OH-terminated α-cristobalite SiO2(101) with 4.9 single Si-OH groups per nm², loss peak (mostly the O-H stretch of OH bonded to Hf and Si) in the infrared difference spectrum (after less before, reacting groups only, field normal to the surface, 20 cm-1 line width) of the step O-HfCl(OH)2* + H2O → O-Hf(OH)3* + HCl (earlier: HfCl4 binds at O-H and loses Cl as HCl, then H2O replaces the grafted group's Cl with OH, releasing HCl (twice)), supercell cross-section 1.6 nm² | r2SCAN+rVV10 (remark: such values missed their lab check in r2SCAN+rVV10; the product may have lower forms) | harmonic wavenumber: 3680 cm-1